Calculated properties

compound  space group  case  theory  remark  bulk modulus B [GPa]  observed
MgCoIrSn  F-43m  on the lattice of MgRuIrSn  PBEsol  -  136  -
Ag₂CuAl₂ intermetallic  I4/mmm, tetragonal  -  PBEsol  -  111  -
SrSnZr₂O₆ (strontium tin zirconium oxide)  R3, rhombohedral  -  PBEsol  -  80  -
S (elemental sulfur)  Pm3̄m, cubic  at a pressure of 1.5 GPa  r²SCAN  -  97  S (Fddd) at ambient pressure: bulk modulus = 7.61 GPa (298 K)
Hf3Co2Ag3  P-62m  -  SevenNet-0 (machine-learned potential)  -  113  -
ScPtAu₂ intermetallic  P4/mmm, tetragonal  at the lattice parameters of ScPtPd₂  HSE06  -  246  -
Nb2TiSiC4  P3m1  -  PBEsol  -  188  -
Sc3CoCu2  P4/mmm  -  PET-OMat-S (machine-learned potential)  -  97  -
VAs₂ (vanadium diarsenide)  I4/mmm, tetragonal  -  PET-OMat-S (machine-learned potential)  -  114  -
Rh₇In intermetallic  Fm3̄m, cubic  -  HSE06  -  256  -
Mn₂In₃ intermetallic  P4/m, tetragonal  -  MACE-MPA-0 (machine-learned potential)  not the ground state  56  -
Cs2CuBiCl6  I4/mmm  on the lattice of Cs2CuAuCl6  r²SCAN  -  35  -
SnSi5  P2/c  -  PBEsol  -  81  -
MgCdZnHgSe₄  Pmm2, orthorhombic  -  PET-OMAD-S (machine-learned potential)  -  52  -
IrNi₆AgAl₈ intermetallic  Cmmm, orthorhombic  -  PET-OMat-S (machine-learned potential)  -  156  -
Cd₃Be₂SSe₄  R3m, rhombohedral  -  MACE-MPA-0 (machine-learned potential)  -  56  -